Computed values

Q: What does HSE06 give for CdZn3Se3Te in Pmm2 (-1.2% uniaxial strain along [010])?
A: The calculated direct band gap is 1.679 eV, the strain energy E_s is 0.786 meV/atom and the uniaxial tensile stress (negative in compression) is -0.810 GPa.

Task: estimate the TASK result for monoclinic Cs₃Li₂P₂Rb in #6 (uniaxial strain ∥ [100]: +3%).
Answer: calculated direct band gap 2.715 eV

Q: What does HSE06 give for monoclinic Ca₄Se₅Sr₂Te in #5 (+3.38% shear, axes [100] and [010])?
A: The calculated direct band gap is 3.365 eV, the strain energy E_s is 3.054 meV/atom and the shear stress component is 1.006 GPa.

Task: estimate the r²SCAN+rVV10 result for rhombohedral S₅SbScSn₂ in #160.
Answer: calculated direct band gap 0.560 eV

Task: estimate the RS-DDH+SOC result for MgZrF6 in Fm-3m.
Answer: calculated direct band gap 12.59 eV

Task: estimate the HSEsol result for Sn3Si5 in R3m (at 8 GPa).
Answer: calculated direct band gap 0.791 eV

Task: estimate the PBEsol result for Ag2PbGeCl6 in R3.
Answer: calculated direct band gap 2.683 eV

Task: estimate the PBEsol result for GaNbO4 in P2/c.
Answer: calculated direct band gap 3.227 eV